CuInI4 (C2/m); PBE0; calculated band gap 1.4 eV
Al2Mg4Y3 (C2/m, No. 12); HSE06; calculated band gap 0.0 eV
KLiCd3O4 (Cm), on the lattice of KLiZn3O4; HSE06; calculated band gap 2.2 eV
Mg3SrSiN4 (Cm, No. 8); HSE06; calculated band gap 3.1 eV [measured: Mg3SrSiN4 (tetragonal, UCr4C4-type, I41/a): optical gap = 3.9 eV]
Mo2W3N5 (Cm, No. 8), (001)-plane biaxial strain: +1%, cell clamped out of plane; rSCAN; calculated band gap 0.0 eV
AuRuF6 (R-3m, No. 166); HSE06; calculated band gap 2.0 eV
Y2In4O9 (Cm), +2% biaxial strain in the (001) plane, other dimensions held; r²SCAN; calculated band gap 1.9 eV
CN6O (Pnma, No. 62), (001) biaxial strain, ε = +2.25%; TASK; calculated band gap 4.4 eV
TiZr2S2Se4 (P3m1, No. 156), (0001) biaxial strain, ε = +1%; vdW-DF3-opt1; calculated band gap 0.0 eV
Al3Ga5TeSe7 (P3m1, No. 156), (0001) biaxial strain, ε = -2.25%; LC-ωPBE; calculated band gap 5.1 eV
Ti3S4Te2 (P-3m1, No. 164), (0001)-plane biaxial strain: -2.25%, cell clamped out of plane; rev-vdW-DF2; calculated band gap 0.0 eV
Bi2Ge3O9 (P63/m, No. 176), (11-20) biaxial strain, ε = -2.4%; r2SCAN0; calculated band gap 5.5 eV